DFT results

With harmonic transition-state theory on r²SCAN+rVV10//rev-vdW-DF2, we obtain for the loss of one H atom from adsorbed CHCHCHC(CH)CHC to the Ru(0001) surface, leaving CCHCHC(CH)CHC* and H* (remark: the same calculation in rev-vdW-DF2 missed its lab check on barriers) a decadic logarithm of the forward rate coefficient in s⁻¹ at 200 °C of 11.5, a decadic logarithm of the forward rate coefficient in s⁻¹ at 300 °C of 11.8, a decadic logarithm of the forward rate coefficient in s⁻¹ at 400 °C of 12.1 and a log10 of the reverse rate coefficient in s⁻¹ per surface site at 300 °C, for unit coverages of the reacting species of 7.8.